First-principles data

InCaCl3 [Cmcm]
functional: evGW0@PBEsol
calculated Eg^dir: 5.554 eV

GaAlN2 [R3m]
functional: DD-r2SCANH
calculated Eg^dir: 4.477 eV

Pb3Ge2S2Se3 [R3m]
functional: r2SCAN+rVV10
calculated Eg^dir: 0.511 eV

zircon (ZrSiO4), ε_biax = +2% in the (110) plane, all other strains zero
functional: PBEsol
calculated Eg^dir: 4.723 eV